Simulation summary

[r2SCAN with semicore states] InGaZnO4 quenched into the amorphous state at 270 K ps⁻¹, 24 Ga atoms, defect-free, quenched sample 3 (remark: such values missed their lab check; a learned potential made the glass): average magnitude of the ⁷¹Ga quadrupole coupling constant C_Q over all Ga atoms = 17.9 MHz, mean abs(C_Q) of ⁷¹Ga (18 sites, Ga–O CN = 4) = 18.1 MHz, mean abs(C_Q) of ⁷¹Ga (6 sites, Ga–O CN = 5) = 17.4 MHz